First-principles data

baddeleyite-type HfO2, nearest-neighbor In(Hf)–Y(Hf) pair / hybrid DFT (HSE06) / binding energy (positive means attraction) for EF = Ev + Eg/2 -0.16 eV / binding energy (positive means attraction) for n-type limit, EF = Ec -0.16 eV
MgZn2O3 (Imm2), (100) surface plane, MgZn2O3 termination above MgZn2O3, from the bulk band edges / hybrid DFT (HSE06) / VBM depth below vacuum 6.74 eV
cubic diamond (C), Fe(i), under the most favorable growth conditions for the defect / r2SCAN with HSE06 band edges / ΔHf (EF = E_VBM + Eg/2) 15.32 eV
Nb3SBr7 (P3m1), O(Br), Wyckoff position 3d (0.83, 0.17, 0.73), growth conditions most favorable for the defect / r2SCAN+rVV10 with HSE06 band edges / ΔHf (EF = E_VBM + Eg/2) 0.81 eV
BaSr2Mn2Si4O14 (C2), (100) surface, ending in half a plane of BaMn2 over 2 O, from the bulk band edges / r2SCAN+U / VBM depth below vacuum 4.52 eV
GeTa2O6 (Cc), As(Ge) / r2SCAN with HSE06 band edges / ZPL (h⁺ capture at q = 0) 2.92 eV / lattice reorganization energy λ (h⁺ capture, initial q = 0) 0.54 eV / mean energy of the phonons coupled to hole capture by a centre of charge 0 83 meV / lower bound to the Huang-Rhys S factor for hole capture at a centre in charge state 0 6.5 / classical hole capture barrier from the configuration coordinate diagram (initial charge 0) 2.60 eV / free-to-bound emission peak (radiative hole capture, initial q = 0) 2.38 eV
α-Fe, (100) surface plane, Fe termination above Fe / DFT (r2SCAN) / outward displacement of the outermost Fe atoms relative to the slab centre -0.06 Å
orthorhombic BaF2, Sr(Ba) / r2SCAN with HSE06 band edges (remark: further charges may be stable) / number of unpaired electrons (q = +1) 1 / number of unpaired electrons (q = 0) 0.00
Pr2O2Se (P-3m1), (0001) surface plane, O termination above Pr, from the bulk band edges / DFT (r2SCAN) (remark: 4f levels left out) / VBM depth below vacuum 4.67 eV
Sm2Co5Ga2 (R-3m), (0001) surface plane, Co termination above Sm and, on the other side, Sm termination above 3 Co / DFT (r2SCAN) / averaged surface energy E_surf 1.46 J/m2 / average isotropic surface stress (positive = tensile) 3.5 N/m
Zn4BeS5 (I-4m2), neutral V(S), 2c site (0, 0.5, 0.25), under S-rich conditions / DFT (r2SCAN) / ΔEf 3.90 eV
TlPbI3 (Cmcm), (001) surface, ending in half a plane of TlI over I / r2SCAN+rVV10 / half the trace of the surface stress tensor (tensile positive) -0.1 N/m
SrGa2O4 (P21/c), V(Ga), Wyckoff 4e, x = 0.3, y = 0.59, z = 0.89 / r2SCAN with HSE06 band edges / (0/-1) acceptor level above the valence band 1.97 eV / (0/-1) acceptor level below the conduction band 2.96 eV / (-1/-2) double acceptor level above the valence band 2.84 eV / (-1/-2) double acceptor level below the conduction band 2.09 eV / (-2/-3) triple acceptor level above the valence band 2.91 eV / (-2/-3) triple acceptor level below the conduction band 2.02 eV
Hf2N2S (Immm), V(N) / r2SCAN with HSE06 band edges / PL FWHM (300 K, electron capture, initial charge +2) 0.44 eV
GaN, nearest-neighbor Al(Ga)–F(i) pair / DFT (r2SCAN) (remark: Al_Ga–F_i can rearrange into a lower defect) / (+1/-1) transition level above the valence band 0.09 eV
wurtzite AlN (P63mc), N on Al's site / DD-RSH-CAM / (+2/+1) double donor level above the valence band 1.80 eV / (+2/+1) double donor level below the conduction band 4.67 eV / (+1/0) donor level above the valence band 3.09 eV / (+1/0) donor level below the conduction band 3.38 eV / (0/-1) acceptor level above the valence band 3.23 eV / (0/-1) acceptor level below the conduction band 3.24 eV
melilite-type Na2LiBe2F7, (110) surface plane, Na termination above 2 F, from the bulk band edges / hybrid DFT (HSE06) / EA 0.51 eV
CaF2 (Fm-3m), V(Ca) / PBE0 (remark: the host may rearrange around v_Ca(0)) / (0/-1) acceptor level above the valence band 2.04 eV
Zr3Se (Pnma), dilute limit of Mn doping / DFT (r2SCAN) (remark: it replaces Se) / ΔH_soln (at solute saturation) 0.75 eV / change in volume on solute incorporation 4.2 Å³ per solute atom / μ_solute 3.2 μ_B
Zr6SiSb2 (P-62m), (0001) surface plane, Zr3Sb2 termination above Zr3Si / DFT (r2SCAN) / workfunction 3.82 eV
Na2SO4·8H2O (P-1), (111) surface plane, half a layer of O2H2 termination above NaH2, from the bulk band edges / r2SCAN+rVV10 / EA 1.46 eV
YFe2B2 (I4/mmm), (103) surface plane, Fe termination above B / DFT (r2SCAN) / workfunction 3.25 eV
LaPS (Pnma), (100) surface plane, P termination above LaS / DFT (r2SCAN) / E_surf 0.69 J/m2
SrGa2As2 (P2/m), H(i), under the most favorable growth conditions for the defect / r2SCAN with HSE06 band edges / E_f(q = +1, EF = E_VBM) 1.26 eV / E_f(q = -1, EF = E_VBM) 1.67 eV
CuBO2 (I-42d), H(i) / hybrid DFT (HSE06) / (+1/0) donor level above the valence band 1.66 eV / (+1/0) donor level below the conduction band 1.24 eV / (0/-1) acceptor level above the valence band 1.96 eV / (0/-1) acceptor level below the conduction band 0.94 eV
HgCd7Te8 (F-43m), hole self-trapping / r2SCAN+rVV10 (remark: no self-trapped carrier was found) / energy gain of the trapped state over the delocalized state 0.00 eV
BaFe2IrO6(O2) (P-1), (001) surface plane, O termination above FeO and, on the other side, O termination above Ba / DFT (r2SCAN) / averaged surface energy E_surf 0.78 J/m2 / average isotropic surface stress (positive = tensile) 0.1 N/m
Ag2SnTe2Se (Cmc21), Se vacancy / r2SCAN+rVV10 with HSE06 band edges / number of unpaired electrons (q = 0) 0.00 / number of unpaired electrons (q = -1) 1 / number of unpaired electrons (q = -2) 0.00
Mg4Se3S (Pmn21), N(Se), Wyckoff site 4b, x = 0.25, y = 0.33, z = 0.12 / r2SCAN+rVV10 with HSE06 band edges / (0/-1) acceptor level above the valence band 0.81 eV / (0/-1) acceptor level below the conduction band 3.05 eV
HfZrO4 (Pc), nearest-neighbor La(Hf)–Ti(Hf) pair, atomically ordered alloy / PBE0 (remark: the host may rearrange around La_Hf–Ti_Hf(+1); the host may rearrange around La_Hf–Ti_Hf(+2)) / (+2/+1) double donor level above the valence band 0.88 eV
Mg3HgSe4 (P-43m), Li(Hg) / r2SCAN+rVV10 with HSE06 band edges (remark: further charges may be stable) / (0/-1) acceptor level above the valence band 0.63 eV / (0/-1) acceptor level below the conduction band 1.70 eV
BaAl4S7 (Pmn21), Cl(S), crystallographic site 2a located at 0, 0.86, 0.52 / r2SCAN with HSE06 band edges (remark: further charges may be stable) / ZPL (h⁺ capture at q = -1) 3.55 eV / lattice reorganization energy λ (h⁺ capture, initial q = -1) 1.53 eV / free-to-bound emission peak (radiative hole capture, initial q = -1) 2.02 eV / emission bandwidth at room temperature for hole capture by a center of charge -1 0.71 eV